Simulation summary

| Crystal | Symmetry | Method | ⟨q_Bader⟩(Sm) [e] | ⟨q_Bader⟩(Ti) [e] | ⟨q_Bader⟩(Ge) [e] |
|---|---|---|---|---|---|
| TiSmGe | No. 129 | r2SCAN | 1.27 | 0.85 | -2.12 |